According to r2SCAN, orthorhombic perovskite NdRhO3 (remark: 4f moments left out) has a net magnetic moment of 0.00 μB per atom.
At the r2SCAN level, LiFeRh4Al6 (P-3m1) shows a net magnetic moment of 0.00 μB per atom.
At the r2SCAN level, Sc3Ti5Ni8 (No. 221) shows a net magnetic moment of 0.00 μB per atom.
According to r²SCAN+rVV10, Sr3PbTe4 (No. 221) has a net magnetic moment of 0.00 μB per atom.
According to r2SCAN, SbAs (No. 198) has a net magnetic moment of 0.00 μB per atom.
At the r²SCAN+U+rVV10 level, TiSbO2 (No. 20) shows a net magnetic moment of 0.00 μB per atom.
According to r2SCAN, Sr5GeP2 (No. 33) has a net magnetic moment of 0.00 μB per atom.
At the r2SCAN level, PtHg2 (P4/mmm) shows a net magnetic moment of 0.00 μB per atom.